First-principles data

According to r2SCAN meta-GGA, rock salt PbTe in Fm-3m has a calculated energy gap of 1.09 eV. Experimentally, PbTe (Fm-3m) has a band gap of 0.31 eV (direct).
According to PET-OMat-S+D3(BJ) (machine-learned potential), TiCl2 in R3m has a lowest zone-center optical phonon frequency (negative if imaginary) of 196.1 cm⁻¹.